DFT results

[rev-vdW-DF2] an adlayer of CHC on Ru(0001), 1.02 nm² cell: φ (coverage 1.0 nm⁻²) = 5.11 eV, mean Bader charge per adsorbate at 1.0 per nm² = -0.78 e, φ (coverage 2.9 nm⁻²) = 4.76 eV, mean Bader charge per adsorbate at 2.9 per nm² = -0.77 e, φ (coverage 3.9 nm⁻²) = 4.57 eV, mean Bader charge per adsorbate at 3.9 per nm² = -0.77 e
[r2SCAN+rVV10] bare (010) surface plane of NiSi (Pnma indexing, shortest cell edge along b), inhibitor layer of butanethiol (bound by BuSH → C4H9S* + H*), 1.13 nm² supercell, coverage of 0.9 molecules/nm² (remark: the slab has a lower form): electronic work function (eWF) = 4.19 eV